First-principles data

HSE06 on r²SCAN geometries predicts that an In atom (with a share of the trapped electrons; neighbours O at 2.15, 2.15, 2.27 and 2.45 Å; nearest metal In at 2.97 Å; 3.25 Å from the defect) at interstitial H (charge -1; as a hydroxyl; nearest metals Ga at 2.4 Å, In at 2.6 Å, In at 2.7 Å, Ga at 2.7 Å and Ga at 2.9 Å) in amorphous InGaZnO4 of low density (5.53 g/cm³) (remark: such values missed their lab check, which had only other elements; a learned potential made the glass; metals trap two of the electrons, and in HSE06 such forms are almost never as stable as charge +1) has a ¹¹⁵In nuclear quadrupole coupling constant (C_Q) of -254 MHz and an asymmetry parameter of the nuclear quadrupole interaction of 0.66.